DFT results

| Compound | Space group | Case | Theory | Result |
|---|---|---|---|---|
| orthorhombic Ag | Cmcm | - | PBE+rVV10L | electronic DOS in a window of about ±0.2 eV centered on the Fermi energy 0.239 states/eV per atom; average band velocity magnitude at E_F 13.10 10⁵ m/s |
| monoclinic SnPtSe₄ | P2/m | +1% biaxial strain in the (100) plane, other dimensions held | rev-vdW-DF2 | electronic DOS in a window of about ±0.2 eV centered on the Fermi energy 0.100 states/eV per atom; ΔE vs. the undeformed cell 2.280 meV/atom; average of the two in-plane principal stresses (tension taken as positive) 1.598 GPa |